Simulation summary

interstitial O in non-crystalline In-Ga oxide of metal ratio In:Ga = 1:1, at a site where it rests at charge 0 as a peroxide ion, with O bonded to Ga at 1.94 Å, In at 2.27 Å, and O bonded to Ga at 1.89 Å, Ga at 2.07 Å / HSE06 hybrid DFT (remark: a learned potential made the glass; not checked against measurements, and a related check on crystals missed; a single hole may be bound too weakly; one site in one model) / transition level ε(0/-) measured down from the CBM 0.14 eV / transition level ε(-/2-) measured down from the CBM 1.11 eV / transition level ε(0/-) measured from the VBM 2.50 eV / transition level ε(-/2-) measured from the VBM 1.52 eV
α-GeSe (Pnma), Sb on Ge's site / DD-RSH-CAM (remark: this method missed its lab check) / transition level ε(+/-) measured down from the CBM 0.20 eV
orthorhombic Sb2Se3 (Pnma), Y on Sb's site, on the 4c site with 6 Se neighbours at a mean 2.95 Å / HSE06 hybrid DFT (remark: the carriers may be the host's own; a charge may not be stable) / transition level ε(0/2-) measured down from the CBM 0.07 eV
Cl-for-O substitution in amorphous In-Ga oxide with 1 In to every 5 Ga, mean over sites / HSE06 (relaxed in HSE06) (remark: a learned potential made the glass; not checked against measurements; some of its traps are shallow in r2SCAN, and may ionise in a larger cell) / transition level ε(+/-) measured down from the CBM -0.50 eV
interstitial O in a non-crystalline In-Ga-Zn mixed oxide (In:Ga:Zn = 2:1:2 by moles of metal), at a site where it rests at charge 0 as a peroxide ion, with O bonded to Ga at 1.97 Å, In at 2.24 Å, and O bonded to Zn at 1.98 Å, Zn at 2.00 Å, Zn at 2.43 Å / HSE06 hybrid DFT (remark: a learned potential made the glass; not checked against measurements, and a related check on crystals missed; a single hole may be bound too weakly; one site in one model; a lower form exists; includes a lasting rearrangement of the glass) / transition level ε(-/2-) measured down from the CBM 1.25 eV / transition level ε(-/2-) measured from the VBM 0.99 eV
interstitial H in amorphous Sn-Zn oxide (Sn:Zn = 1:2), mean over samples / HISS (remark: a learned potential made the glass; not checked against measurements) / energy below the CB edge at which the formation energies of the most stable +1 site and the most stable -1 site cross (hydride only for charge -1) -0.45 eV
free-standing monolayer h-BN hosting Mg at one B site beside one missing N atom / dielectric-dependent range-separated hybrid r²SCAN (remark: the conduction band edge is a weakly bound state; such values missed their lab check) / transition level ε(+/0) measured down from the CBM 6.71 eV / transition level ε(0/-) measured down from the CBM 2.00 eV
N-for-O substitution in amorphous Ga-Zn oxide with 5 Ga to every 1 Zn, at an O site originally bonded to Ga at 1.84 Å, Ga at 1.86 Å, Ga at 2.01 Å / r2SCAN meta-GGA (remark: a learned potential made the glass; not checked against measurements, and a related check on crystals missed; a single hole may be bound too weakly; one site in one model; may include the glass's own relaxation) / transition level ε(0/-) measured down from the CBM 0.84 eV / transition level ε(0/-) measured from the VBM 1.56 eV
tetragonal barium titanium oxide (P4mm), interstitial arsenic atom / HSE06 hybrid DFT (remark: the perfect host is probably unstable at 0 K; a lower state may be missing; the host's gap is unsure; this method missed its lab check) / transition level ε(3+/-) measured down from the CBM 0.33 eV
one F atom replacing one O atom in a-InGaZnO$_4$, at an O site originally bonded to Zn at 1.96 Å, In at 2.03 Å, In at 2.08 Å / DD-PBE0 (remark: a learned potential made the glass; not checked against measurements; one site in one model; one of its charges may have a lower form; the ion has left its site, so it's more like an interstitial near a neutral vacancy; includes a lasting rearrangement of the glass) / transition level ε(+/-) measured down from the CBM 0.27 eV
N on O's site in amorphous In-Zn oxide (In:Zn = 1:2), at an O site originally bonded to Zn at 1.94 Å, In at 2.17 Å, In at 2.17 Å, Zn at 2.32 Å / HISS (remark: a learned potential made the glass; not checked against measurements, and a related check on crystals missed; one site in one model; includes a lasting rearrangement of the glass) / transition level ε(+/-) measured down from the CBM 1.07 eV / transition level ε(+/-) measured from the VBM 1.93 eV
interstitial O in a non-crystalline In-Ga-Zn mixed oxide (In:Ga:Zn = 10:1:1 by moles of metal), at a site where it rests at charge 0 as a peroxide ion, with O bonded to In at 2.23 Å, In at 2.25 Å, and O bonded to Zn at 1.97 Å, In at 2.26 Å, In at 2.41 Å / r2SCAN meta-GGA (remark: a learned potential made the glass; not checked against measurements, and a related check on crystals missed; a single hole may be bound too weakly; one site in one model) / transition level ε(-/2-) measured down from the CBM 0.44 eV / transition level ε(-/2-) measured from the VBM 0.59 eV
LiNbO3-type lithium metatantalate, zirconium replacing lithium / DD-RSH-CAM (remark: less sure for a partly filled d or f shell) / transition level ε(3+/+) measured down from the CBM 0.78 eV
N-for-O substitution in amorphous Ga-Zn oxide with 1 Ga to every 1 Zn, mean over sites / HSE06 hybrid DFT (remark: a learned potential made the glass; not checked against measurements, and a related check on crystals missed; the RPA puts such levels lower in energy) / transition level ε(+/-) measured down from the CBM 1.41 eV